AlN, Be-Be pair (Be_Al–Be_Al), -1 charge state, S = 1/2, symmetry close to Cs by r²SCAN on HSE06 geometries -> total net spin on aluminum atoms 0.01 electrons, total net spin on beryllium atoms 0.00 electrons, total net spin on nitrogen atoms 0.99 electrons
alpha-Al2O3, Y-Ga pair (Y_Al–Ga_Al), spin-1/2 center with charge +1 and roughly C1 symmetry by HSE06 -> total net spin on aluminum atoms -0.02 electrons, total net spin on gallium atoms 0.00 electrons, total net spin on oxygen atoms 1.02 electrons, total net spin on yttrium atoms 0.01 electrons